{"formula": "a-In–Ga–Zn–O with cation ratio In:Ga:Zn = 2:1:2", "case": "O atom (bonded to 3 In and 1 Ga; 2.74 Å from the defect) at interstitial H (charge -1; as H on metal; nearest metals In at 1.8 Å, In at 2.0 Å, In at 3.0 Å, Ga at 3.0 Å and Zn at 3.2 Å)", "xc": "LAK on r2SCAN geometries", "remark": "such values missed their lab check; a learned potential made the glass; usually not the lowest form at this charge", "C_Q (e²qQ/h) of ¹⁷O [MHz]": -2.51}
{"formula": "gas-phase dissociation AlMe(nPr) → AlMe + nPr", "xc": "r2SCAN-D4//ωB97X-D3(BJ)", "remark": "not checked against measurements", "BDE at 0 K [eV]": 1.75}
{"formula": "aqueous cleavage of the Si-O bond of Si(CH2NH2)(OH)2-OSiH3 (a cluster model of a low-k film or a silane's monolayer) by F⁻", "case": "3 further explicit waters, etchant at 1 mol/L, an alternative to the lowest path found, associative path", "xc": "r2SCAN-D4/SMD//B3LYP-D4", "remark": "this method missed its lab check", "activation free energy at 25 °C (largest rise from the reactants or any earlier minimum) [kJ mol⁻¹]": 50.3}
{"formula": "dimerized Si(100)-(2×1) with one terminal Si-H bond per dimer atom", "case": "etch step (*Si)2(*SiH)Si(OH) + HF(g) → (*Si)(*SiH)SiF(OH) + *SiH (HF breaking the Si-Si back bond), 1.18 nm² cell", "xc": "HSE06-D3(BJ)//r2SCAN+rVV10 with a ωB97M-V cluster correction", "remark": "r2SCAN+rVV10 missed its lab check on barriers; a lower path may exist", "energy barrier from the adsorbed reactants to the transition state [eV]": 1.96, "transition-state energy relative to the separated reactants [eV]": 1.47, "ΔE‡_rev [eV]": 2.28}
{"formula": "N substituting for O at the 180° domain wall on (110) in ferroelectric orthorhombic (Pca2_1) Hf0.5Zr0.5O2", "case": "with the tetragonal pattern reversed and the polar layers in register, cations ordered in planes that alternate along c, charge -1, defect at (0.25, 0.25, 0.25) of the non-polar parent's cell, 4-fold O site, one defect per 74 Å² of wall, wall moving with oxygen crossing the cation plane", "xc": "r2SCAN+rVV10", "remark": "not checked against measurements; depends on the cell's width", "activation energy for motion of an equal area of pristine domain wall [eV]": 0.245}
{"formula": "removal of one hydrogen atom from an isolated HSCH2CH2SH molecule to leave HSCH2CH2S", "case": "parent molecule: 1,2-ethanedithiol", "xc": "r2SCAN-D4//ωB97X-D3(BJ)", "remark": "not checked against measurements", "BDE at 0 K [eV]": 3.56}
{"formula": "V_O + 2 H near the a-Al2O3/a-InGaZn4O7 interface", "case": "2.2 Å into the amorphous InGaZn4O7 from interface 1", "xc": "TASK", "remark": "one site in one model; the glass itself may hold the carrier; the passivant doesn't stay bonded at the defect; includes a wider rearrangement of the stack; the same calculation in HSE06 missed its lab check", "(+4/+2) charge transition level above the a-InGaZn4O7 VBM [eV]": 0.55}
{"formula": "SiH3 adsorbed on Si-terminated CoSi2(111)", "xc": "RPBE//rev-vdW-DF2", "remark": "the same calculation in rev-vdW-DF2 missed its lab check", "formation energy (reference species: SiH4(g), H2(g)) [eV]": -0.46}
{"formula": "bare RuAl(110)", "case": "reacted SF4 (split into FS (on Ru), F (on Al) and 2 × F (on Al and Ru)), coverage 1.00 per nm²", "xc": "r2SCAN on r2SCAN+rVV10 geometries", "remark": "other products may be lower", "Φ (with adsorbate) [eV]": 5.53}
{"formula": "am-SiO2 with a surface OH concentration of 4.1 per nm²", "case": "surface O atom (bonded to Si, and to Hf of the adsorbate; 0.5 Å below the adsorbate-free surface's top heavy atom; one of 2 alike) beside the adsorbed product of the step O-H* + O-HfBr3* → (O)2HfBr2* + HBr (earlier: HfBr4 binds at O-H and loses Br as HBr), coverage 0.69 per nm²", "xc": "HSE06 ΔSCF on r2SCAN+rVV10 geometries", "remark": "its lab check passed, but had no case like this; one small patch, and a learned potential made the glass; the surface is metastable, as it has a lower form; the product may have lower forms", "oxygen 1s ionisation energy referred to the adsorbate-free surface's vacuum level after calibration against a single measured line [eV]": 537.54, "O 1s CLS relative to the substrate component [eV]": -0.63}
{"formula": "neutral Mg atom interacting with a neutral Cd atom in vacuum", "case": "lowest electronic state found, the interaction energy over the bare nuclei's repulsion", "xc": "scalar-relativistic r2SCAN", "remark": "not checked against measurements", "interatomic screening function at 3 Å separation": -1.61e-05}
{"formula": "gas-phase reaction BH2(NEt2) → BH(NEt2) + H", "xc": "a collision-limit estimate on PBE0-D3(BJ)", "remark": "not checked against measurements", "upper bound on log10(k∞/s⁻¹) at 200 °C": -29.8, "upper bound on log10(k∞/s⁻¹) at 300 °C": -21.6, "upper bound on log10(k∞/s⁻¹) at 400 °C": -15.8}
{"formula": "CuAl2", "sg": "I4/mcm", "case": "Cr on Cu's site", "xc": "DFT (PBEsol)", "remark": "it's magnetic in only some functionals", "μ_Cr of the defect atom (local, > 0 if aligned with the cell moment) [μB]": 1.60}
{"formula": "bare Ru(0001)", "case": "chlorotrimethylsilane adsorbed, 1.01 nm² cell", "xc": "RPBE//r2SCAN+rVV10", "remark": "not checked against measurements", "molecular E_ads, negative for exothermic adsorption [eV]": 0.34}
{"formula": "aqueous [PdCl(OH)(H2O)2]", "case": "square planar, singlet", "xc": "B3LYP-D4/C-PCM with no outer waters", "r(Pd–Cl) [Å]": 2.298, "Pd–O_OH distance [Å]": 1.958, "minimum Pd–O(H2O) bond distance [Å]": 2.116, "longest Pd–O(aqua) distance [Å]": 2.127}
{"formula": "overlayer of Al2O3 on (001)-oriented In0.5Ga0.5As terminated by cations", "case": "O atom (bonded to 4 Al at 1.88 to 1.97 Å; 2.6 Å into the amorphous Al2O3 from the interface) in a stack", "xc": "HSE06 ΔSCF", "remark": "atoms' shifts narrowly missed their lab check; one small model of the interface; the alloy is an ordered stand-in", "ΔE_B(O 1s) referenced to the average line position inside the a-Al2O3 layer [eV]": -0.31}
{"formula": "amorphous ternary oxide containing indium and gallium in a mole ratio of 1 to 2", "case": "O atom (bonded to 3 Ga; 1.55 Å from the defect) at an O vacancy (charge 0; the missing O was bonded to 1 In and 2 Ga; nearest metals Ga at 1.6 Å, Ga at 1.8 Å, In at 2.2 Å, Ga at 3.2 Å and Ga at 3.5 Å)", "xc": "r2SCAN meta-GGA", "remark": "not checked against measurements; a learned potential made the glass; with the core hole its sign may differ", "ΔE_B(O 1s, initial state) with respect to the pristine-film O average [eV]": 0.50, "initial-state O 1s core-level shift (CLS) from the same atom's binding energy in the pristine structure [eV]": 0.10}
{"formula": "TiN(111), with a full layer of O in the places of the next N", "case": "band of the symmetric Ti-O stretch of O bonded to three Ti (mixed with the motion of the slab's own bonds; the 2nd highest in wavenumber of 3 such; 11 modes per cell), 0.9 nm² cell", "xc": "DFT (PBEsol)", "remark": "an idealized termination", "average length of the stretching bonds [Å]": 1.959}
{"formula": "O2 adsorbed on Cl-precovered Rh(111) with 6.0 Cl atoms per nm²", "case": "1.01 nm² cell", "xc": "r2SCAN+rVV10//rev-vdW-DF2", "remark": "the same calculation in rev-vdW-DF2 missed its lab check on clean surfaces; the slab's lower magnetic state isn't used", "adsorption energy E_ads (negative = bound) [eV]": -1.17}
{"formula": "the gas-phase dissociative electron attachment e⁻ + SnMe2(tBu) → SnMe(tBu)⁻ + CH3", "xc": "ωB97M-V//ωB97X-D3(BJ)", "remark": "not checked against measurements", "minimum energy thermochemically required for the reaction at 0 K [eV]": 0.86}
{"formula": "N on O's site with added H near the interface of amorphous Al2O3 on bixbyite In2O3(001)", "case": "2.5 Å into the bixbyite In2O3 from interface 1", "xc": "r2SCAN meta-GGA", "remark": "one site in one model; a metastable level in HSE06; the passivant doesn't stay bonded at the defect; the same calculation in HSE06 missed its lab check", "charge-transition level (+4/+3) above the valence band edge of bixbyite In2O3 [eV]": 0.58, "charge-transition level (+3/+2) above the valence band edge of bixbyite In2O3 [eV]": 0.73}
{"formula": "Ge(100)-(2×1) with the dangling bond of each dimer atom saturated by H", "case": "band of the umbrella of CH3 bonded to N (6 modes per cell) at the reacting site after the step Ge-H* + Hf(NMe2)4 → Ge-Hf(NMe2)3* + HNMe2, 1.3 nm² cell", "xc": "rev-vdW-DF2", "remark": "the product may have lower forms", "intensity-weighted mean harmonic frequency [cm-1]": 1406}
{"formula": "an O vacancy with added H near the interface of amorphous SiO2 on amorphous InGaZnO4 (model 2)", "case": "5.7 Å into the amorphous SiO2 from interface 1", "xc": "TASK", "remark": "one site in one model; shallow levels aren't counted; the passivant doesn't stay bonded at the defect; its depth differs with its charge", "stable charge state at the VBM of amorphous InGaZnO4 [e]": 3, "stable charge state at the CBM of amorphous InGaZnO4 [e]": 0.00}
{"formula": "an adatom of F on free-standing monolayer GeS (puckered)", "xc": "r2SCAN+rVV10+SOC", "remark": "such values missed their lab check", "E(-1/+1) - E_VBM [eV]": 0.81, "E_CBM - E(-1/+1) [eV]": 1.15, "Fermi-level position of the +1/-1 charge-state transition, with the vacuum level as zero [eV]": -4.53}
{"formula": "bare molybdenum(110)", "case": "reaction BuPO3H2 → PC4H11O2* + O* (BuPO3H2 = butylphosphonic acid), 1.12 nm² cell", "xc": "optB88-vdW//r2SCAN+rVV10", "remark": "r2SCAN+rVV10 missed its lab check on barriers", "E_a from the adsorbed state [eV]": 0.75, "transition-state energy relative to the separated reactants [eV]": -1.09}
{"formula": "wurtzite AlN co-doped with Zn (8.33% of cation sites) and Ti (8.33% of cation sites)", "case": "(0001) film at 0% biaxial strain, one quasi-random Al40Zn4Ti4N48 cell", "xc": "r2SCAN+rVV10", "remark": "not checked against measurements", "basal-plane static dielectric constant at fixed strain": 8.75, "clamped static relative permittivity along the c axis": 11.44}
{"formula": "polar orthorhombic (Pca21) Hf0.5Zr0.5O2 with Te on 12.5% of the cation sites", "case": "stress-free, one quasi-random Hf14Zr14Te4O64 cell, single domain, axis 1 the long one and 3 along the polarization as counted from fluorite", "xc": "r2SCAN meta-GGA", "remark": "not checked against measurements", "elastic stiffness coefficient c11 (Voigt notation) [GPa]": 336, "elastic stiffness coefficient c22 (Voigt notation) [GPa]": 342, "elastic stiffness coefficient c33 (Voigt notation) [GPa]": 351, "elastic stiffness coefficient c23 (Voigt notation) [GPa]": 118, "elastic stiffness coefficient c13 (Voigt notation) [GPa]": 105, "elastic stiffness coefficient c12 (Voigt notation) [GPa]": 142}
{"formula": "amorphous ternary oxide containing gallium and zinc in a mole ratio of 1 to 5", "case": "Zn atom (neighbours O at 1.92, 1.94, 1.96 and 2.02 Å; nearest metal Ga at 2.70 Å; 2.36 Å from the defect) at interstitial H (charge 0; as H on metal; nearest metals Zn at 1.7 Å, Zn at 1.7 Å, Zn at 2.4 Å, Ga at 3.0 Å and Ga at 3.3 Å)", "xc": "r2SCAN meta-GGA", "remark": "a learned potential made the glass; the isotropic part lacks core polarization; this form is never the stable one in HSE06", "isotropic HFCC of ⁶⁷Zn [MHz]": -7.7, "smallest-magnitude ⁶⁷Zn A-tensor principal component [MHz]": -7.1, "⁶⁷Zn hyperfine coupling A_yy (intermediate-magnitude principal value) [MHz]": -7.9, "⁶⁷Zn hyperfine tensor eigenvalue of greatest magnitude [MHz]": -8.0}
{"formula": "gaseous ZrCl2(OSiH3)", "case": "name: dichloro(siloxo)zirconium", "xc": "ωB97M-V//ωB97X-D3(BJ)", "remark": "not checked against measurements", "IE_ad [eV]": 7.31}
{"formula": "anatase-phase TiO2 in which 1 La and 1 Sb replace Ti atoms in a cell of 8 formula units", "case": "lowest arrangement found, stress-free, space group P1, the ideal anatase cell's axes a ≤ b", "xc": "DFT (PBEsol)", "remark": "not checked against measurements; includes local shifts around the defects", "average polar displacement of Ti along a [Å]": 0.035, "average Ti polar off-centering along b [Å]": 0.003, "average polar displacement of Ti along c [Å]": 0.047}
{"formula": "BaNi2Al9", "sg": "P6/mmm", "case": "r2SCAN structure", "xc": "DFT (PBEsol)", "average carrier speed at the Fermi level [×10⁵ m/s]": 6.08}
{"formula": "gas-phase reaction SiH3Ph → SiH3 + Ph", "xc": "ωB97M(2)//PBE0-D3(BJ)", "remark": "not checked against measurements", "bond strength as the dissociation enthalpy at T = 298 K [kJ mol⁻¹]": 414.7}